Simulation summary

| Crystal | Symmetry | Theory | Calculated density [g cm⁻³] | Mean distance to the closest neighbouring atom [Å] | ⟨dNN⟩ for P [Å] |
|---|---|---|---|---|---|
| Ho2CP2O2 | C2/m | GGA-PBEsol | 6.132 | 1.984 | 1.631 |